Simulation summary

formula; case; functional; remark; result
bare amorphous Al₂O₃ surface; bis(cyclopentadienyl)ruthenium adsorbed, 1.11 nm² cell; transition-state theory on optB88-vdW//r²SCAN+rVV10; "not checked against measurements; includes a rearrangement of the surface; one patch of a glass that a learned potential made"; "kB T² d ln k_des/dT for molecular desorption at 250 °C 1.25 eV; log10 of the rate constant for non-dissociative desorption in s⁻¹ at 150 °C 2.3; log10 of the rate constant for non-dissociative desorption in s⁻¹ at 250 °C 5.2; log10 of the rate constant for non-dissociative desorption in s⁻¹ at 350 °C 7.1; log10 of the rate constant for non-dissociative desorption in s⁻¹ at 450 °C 8.5"
pristine TiN(100); "Mo(CO)6 adsorbed on a full inhibitor layer of CF3COOH (bound by CF3COOH → C2O2F3* + ½ H2; 5.6 per nm²), less one molecule per cell,, 1.78 nm² cell"; transition-state theory on r²SCAN+rVV10; "not checked against measurements; with estimated vibrations"; "kB T² d ln k_des/dT for molecular desorption at 250 °C 0.64 eV; log10(A_des / s⁻¹) for molecular desorption at 250 °C 16.4; log10 of the rate constant for non-dissociative desorption in s⁻¹ at 150 °C 8.8; log10 of the rate constant for non-dissociative desorption in s⁻¹ at 250 °C 10.3; log10 of the rate constant for non-dissociative desorption in s⁻¹ at 350 °C 11.2"
hydroxyl-covered (1̄11) face of monoclinic-phase HfO₂ with 2.3 singly coordinated and 2.3 bridging OH species per nm²; reaction MoOCl4 → MoOCl3* + Cl*, 1.31 nm² cell; r²SCAN+rVV10; other bonds change too; "dTS(Mo–O) of the bond formed in the reaction 1.85 Å; dTS(Cl–Hf) of the bond formed in the reaction 2.52 Å; dTS(Mo–Cl) of the bond cleaved in the reaction 2.90 Å; lower limit on the imaginary-mode wavenumber at the TS 50 1/cm"
pristine Cu(111); "reaction [C4H9S]* + SiH2(NEt2)2 → NEt2* + [C4H9S]SiH2(NEt2) (SiH2(NEt2)2 = bis(diethylamino)silane) at a full inhibitor layer of butanethiol (bound by BuSH → C4H9S* + ½ H2; 6.1 per nm²), less one molecule per cell,, 1.48 nm² cell, gas at 10 Pa"; transition-state theory on rev-vdW-DF2//r²SCAN+rVV10; "not checked against measurements; from a constrained structure, not a true saddle; with estimated vibrations"; log10 of the rate constant from the adsorbed state in s⁻¹ at 250 °C -25.3
bare Ru(0001); "tetrakis(tert-butoxo)hafnium adsorbed on a full inhibitor layer of (dimethylamino)trimethylsilane (bound by SiMe3(NMe2) → SiC5H14N* + ½ H2; 1.9 per nm²), 1.57 nm² cell, gas at 10 Pa"; transition-state theory on optB88-vdW//r²SCAN+rVV10; "not checked against measurements; with estimated vibrations"; log10 θeq of the intact molecule at 250 °C, neglecting reactions -8.0
bare W(110); "tris(methylcyclopentadienyl)yttrium adsorbed on a full inhibitor layer of aniline (bound by aniline → C6H6N* + ½ H2; 2.7 per nm²), 1.48 nm² cell"; transition-state theory on rev-vdW-DF2//r²SCAN+rVV10; "not checked against measurements; with estimated vibrations"; "kB T² d ln k_des/dT for molecular desorption at 250 °C 0.77 eV; log10 of the rate constant for non-dissociative desorption in s⁻¹ at 150 °C 9.0; log10 of the rate constant for non-dissociative desorption in s⁻¹ at 250 °C 10.8; log10 of the rate constant for non-dissociative desorption in s⁻¹ at 350 °C 12.0"
hydroxylated α-cristobalite SiO₂(101) (4.9 single silanols/nm²); "reaction O-H* + HfCl4 → O-HfCl3* + HCl at a full inhibitor layer of (dimethylamino)trimethylsilane (bound by SiMe3(NMe2) + H* → SiC3H9* + C2H7N; 2.5 per nm²), 1.63 nm² cell"; HSE06-D3(BJ)//r²SCAN+rVV10; not checked against measurements; "adsorbed-product state energy with respect to the isolated reactants 0.26 eV; ΔEr for non-interacting reactants going to non-interacting products 0.45 eV"